DFT results

## clean Mo(110) surface, reaction EtSH → SEt* + H* (by S-H scission; EtSH = ethanethiol), 1.12 nm² of surface per supercell
r2SCAN+rVV10 results
Bader charge on the reacting S atom in the transition state: -0.37 e
Bader charge on the reacting H atom in the transition state: -0.06 e

## bare (100) face of TiN, reaction OctSH → C8H17S* + H* (by S-H scission, on the surface's metal atoms; OctSH = 1-octanethiol), 1.78 nm² of surface per supercell
r2SCAN+rVV10 results
remark: a structure isn't fully relaxed; crowded by its periodic images
Bader charge on the reacting S atom in the transition state: -0.34 e
Bader charge on the reacting H atom in the transition state: -0.20 e